Computed values

SrIn2SnO6 (space group R3) by DFT (PBEsol) → bulk modulus 140 GPa
SnPtS4 (space group P-3m1) by rev-vdW-DF2 → bulk modulus 42 GPa